Computed values

[r2SCAN] Ag3Bi4O12 in Im-3, no. 204: R(450 nm) = 32 %, R(550 nm) = 25 %, R(633 nm) = 27 %, R(650 nm) = 28 %
[r2SCAN] AlCCoFe2 in P4/mmm, no. 123: R(450 nm) = 39 %, R(550 nm) = 39 %, R(633 nm) = 44 %, R(650 nm) = 44 %
[r2SCAN] Ru2Sn7Sr3 in Cmmm, no. 65: R(450 nm) = 47 %, R(550 nm) = 46 %, R(633 nm) = 48 %, R(650 nm) = 49 %
[r2SCAN] BaGe2Rh2 in I4/mmm, no. 139: R(450 nm) = 42 %, R(550 nm) = 44 %, R(633 nm) = 50 %, R(650 nm) = 51 %
[r2SCAN+U] BaMnAsO6 in P312: R(450 nm) = 14 %, R(550 nm) = 12 %, R(633 nm) = 8 %, R(650 nm) = 7 %
[r2SCAN] PdCu5Au2 in I4/mmm: R(450 nm) = 56 %, R(550 nm) = 66 %, R(633 nm) = 69 %, R(650 nm) = 70 %
[r2SCAN] Ag5Ni2Y4 in P2/m, no. 10: R(450 nm) = 50 %, R(550 nm) = 57 %, R(633 nm) = 59 %, R(650 nm) = 60 %
[r2SCAN] Ga3Ir2Sr in Cmcm, no. 63: R(450 nm) = 43 %, R(550 nm) = 46 %, R(633 nm) = 57 %, R(650 nm) = 58 %
[r2SCAN] Ni4TlYb in F-43m, no. 216: R(450 nm) = 40 %, R(550 nm) = 56 %, R(633 nm) = 66 %, R(650 nm) = 66 %
[r2SCAN] AgGe2Mg2 in P4/mbm, no. 127: R(450 nm) = 57 %, R(550 nm) = 48 %, R(633 nm) = 52 %, R(650 nm) = 55 %
[r2SCAN] Pt6RhTa2 in C2/m, no. 12: R(450 nm) = 55 %, R(550 nm) = 57 %, R(633 nm) = 58 %, R(650 nm) = 59 %
[r2SCAN] CuNi4Pt4 in I4/mmm, no. 139: R(450 nm) = 60 %, R(550 nm) = 67 %, R(633 nm) = 70 %, R(650 nm) = 70 %
[r2SCAN] Nb2TaTc3 in P4/mmm, no. 123: R(450 nm) = 57 %, R(550 nm) = 63 %, R(633 nm) = 66 %, R(650 nm) = 66 %
[r2SCAN] HfCuSi2 in P4/nmm: R(450 nm) = 50 %, R(550 nm) = 51 %, R(633 nm) = 55 %, R(650 nm) = 56 %
[r2SCAN] Cu3PtSc4 in R-3m, no. 166: R(450 nm) = 26 %, R(550 nm) = 40 %, R(633 nm) = 54 %, R(650 nm) = 56 %
[r2SCAN] Pd4CuZn8 in Pmm2: R(450 nm) = 55 %, R(550 nm) = 63 %, R(633 nm) = 71 %, R(650 nm) = 72 %
[r2SCAN] AlFeIr2 in Fm-3m, no. 225: R(450 nm) = 55 %, R(550 nm) = 53 %, R(633 nm) = 51 %, R(650 nm) = 50 %
[r2SCAN] BPt2 in P21/c, no. 14: R(450 nm) = 47 %, R(550 nm) = 56 %, R(633 nm) = 60 %, R(650 nm) = 60 %
[r2SCAN] IrRhSnZr in I-4m2, no. 119: R(450 nm) = 56 %, R(550 nm) = 53 %, R(633 nm) = 53 %, R(650 nm) = 54 %
[r2SCAN] Ni5WZn4 in P4/mmm, no. 123: R(450 nm) = 46 %, R(550 nm) = 59 %, R(633 nm) = 61 %, R(650 nm) = 62 %
[r2SCAN] P4Ru6Zr in P-6m2, no. 187: R(450 nm) = 56 %, R(550 nm) = 52 %, R(633 nm) = 53 %, R(650 nm) = 54 %
[r2SCAN] Sc3InO in Pm-3m: R(450 nm) = 54 %, R(550 nm) = 55 %, R(633 nm) = 46 %, R(650 nm) = 48 %
[r2SCAN] CoNbRu in P63/mmc, no. 194: R(450 nm) = 58 %, R(550 nm) = 62 %, R(633 nm) = 62 %, R(650 nm) = 62 %
[r2SCAN] PtAlSi in F-43m: R(450 nm) = 23 %, R(550 nm) = 34 %, R(633 nm) = 77 %, R(650 nm) = 80 %